Simulation summary

| compound | system | method | remark | momentum-transfer cross section at 100 eV [Å²] | momentum-transfer cross section at 300 eV [Å²] | momentum-transfer cross section at 1000 eV [Å²] | momentum-transfer cross section at 3000 eV [Å²] |
|---|---|---|---|---|---|---|---|
| pair of neutral P and Tc atoms in vacuum | energy: CM frame, scattering: classical, potential: repulsive part, state: lowest found | scalar-relativistic LDA | not checked against measurements | 3.63 | 2.27 | 1.15 | 0.552 |